| Formula | Symmetry | System | Functional | Remark | Result |
|---|---|---|---|---|---|
| bare hexagonal La2O3(0001) surface | - | surface O atom (bonded to O and 3 La; 1.4 Å below the adsorbate-free surface's top heavy atom) beside reacted ClF3 (split into ClF (on La) and 2 × F (on La)), 0.83 nm⁻² coverage | PBEsol ΔSCF on r²SCAN+rVV10 geometries | its lab check passed, but had no case like this; the substrate's O line converged slowly; other products may be lower; a little less sure, as it converged slowly | O 1s binding energy shift relative to the substrate peak 2.93 eV |
| monoclinic HfO2 | P21/c | Si on Hf's site next to W on Hf's site, charge +2, atom: O with 1 W at 1.87 Å and 2 Hf at 2.30 to 2.35 Å, 1.9 Å from the defect | HSE06 ΔSCF on r²SCAN geometries | such values missed their lab check | O 1s BE shift referenced to the same crystallographic site in the pristine host 0.43 eV; O 1s BE shift referenced to the mean over O sites in the pristine host 0.69 eV |